According to DFT (PBE), MoNNb (No. 156) has an E_form of -0.5 eV atom⁻¹.

According to DFT (PBEsol), PdAl (Pm-3m) (on the lattice of PdCu) has a calculated band-gap energy of 0.0 eV.